r2SCAN+rVV10 predicts that the band of the bend of CH bonded to two C and Ru (mixed with the C-C stretch of CH bonded to two C and Ru; the 2nd highest in wavenumber of 4 such; 2 modes per cell) at the reacting site before the step O-H* + O-Ru(C5H5)* → (O)2Ru* + CpH (earlier: RuCp2 binds at O-H and loses Cp as CpH) on amorphous SiO2 with 4.1 OH per nm² (1.5 nm² cell) (remark: such values missed their lab check in r2SCAN+rVV10; one small patch, and a learned potential made the glass) has a harmonic wavenumber of the band's lowest mode of 1060 cm-1 and a harmonic wavenumber of the band's highest mode of 1069 cm-1. r2SCAN+rVV10 gives the band of the rock of NH2 bonded to Si (6 modes per cell) at the reacting site before the step N-H* + HfCl4 → N-HfCl3* + HCl on β-Si3N4(10-10) with 4.5 NH2 and 4.5 NH per nm² (1.3 nm² cell) (remark: such values missed their lab check in r2SCAN+rVV10) a harmonic wavenumber of the band's lowest mode of 926 cm-1 and a harmonic wavenumber of the band's highest mode of 943 cm-1. r2SCAN+rVV10 predicts that the band of the symmetric C-H stretch of CH3 bonded to Si (3 modes per cell) at the reacting site after the step SiHMe3 → SiMe3* + H* on Ir(111) with no preadsorbed species (cell covering 1.0 square nanometres) (remark: such values missed their lab check in r2SCAN+rVV10; the product may have lower forms) has a harmonic wavenumber of the band's lowest mode of 2973 cm-1 and a harmonic wavenumber of the band's highest mode of 2980 cm-1. r2SCAN+rVV10 predicts that the band of the C-H stretch of CH3 bonded to N (the higher in wavenumber of 2 such; 2 modes per cell) at the reacting site after the step SiMe3(NMe2) → SiMe3* + NMe2* on pristine InAs(110) (cell covering 1.6 square nanometres) (remark: the product may have lower forms) has a harmonic wavenumber of the band's lowest mode of 2935 cm-1, a harmonic wavenumber of the band's highest mode of 2954 cm-1, a harmonic wavenumber (as seen by a field normal to the surface) of 2942 cm-1 and a harmonic wavenumber (as seen by a field parallel to the surface) of 2937 cm-1. r2SCAN+rVV10 predicts that the band of the rock of CH3 bonded to C (mixed with the twist of CH2 bonded to C and Zn; wag of CH2 bonded to C and Zn; the 4th highest in wavenumber of 4 such; 2 modes per cell) at the reacting site before the step ZnEt* → Zn* + Et* (earlier: ZnEt2 dissociates at its bond to Et) on Ru(0001) with no preadsorbed species (cell covering 1.0 square nanometres) (remark: such values missed their lab check in r2SCAN+rVV10) has a harmonic wavenumber of the band's lowest mode of 904 cm-1 and a harmonic wavenumber of the band's highest mode of 936 cm-1. r2SCAN+rVV10 predicts that the band of the Hf-Cl stretch of Cl bonded to Hf (2 modes per cell) at the reacting site after the step O-HfCl3* + H2O → O-HfCl2(OH)* + HCl (earlier: HfCl4 binds at O-H and loses Cl as HCl) on hydroxylated monoclinic HfO2(-111), with 2.3 terminal OH and 2.3 bridging OH per nm² (1.3 nm² cell) (remark: such values missed their lab check in r2SCAN+rVV10; the product may have lower forms; less sure, as it couples to atoms that were held) has a harmonic wavenumber of the band's lowest mode of 357 cm-1 and a harmonic wavenumber of the band's highest mode of 377 cm-1. r2SCAN+rVV10 predicts that the band of the umbrella of CH3 bonded to C (2 modes per cell) at the reacting site after the step AlMe2(OiPr) → AlMe(OiPr)* + Me* on Mo(110) with no preadsorbed species (cell covering 1.1 square nanometres) (remark: such values missed their lab check in r2SCAN+rVV10; the product may have lower forms) has a harmonic wavenumber of the band's lowest mode of 1376 cm-1 and a harmonic wavenumber of the band's highest mode of 1393 cm-1.